iron palladium [I41/amd], (001) plane strained biaxially by +0.5% by r2SCAN meta-GGA => net magnetic moment μ 1.76 μ_B/atom [measured: unstrained FePd (disordered fcc, Fm-3m): saturation moment per atom 1.5 μB (298 K, atomically disordered)]
Co1 Nb1 Ni1 Si2 [F222] by DFT (PBEsol) => net magnetic moment μ 0.06 μ_B/atom
Mo1 Nb1 Si3 Ti3 [P4mm], fixed Ti3NbMoAl3 cell by HSE12s => net magnetic moment μ 0.23 μ_B/atom
MnPt4 [I4/m] by HSE06 hybrid DFT (remark: not the ground state) => net magnetic moment μ 1.17 μ_B/atom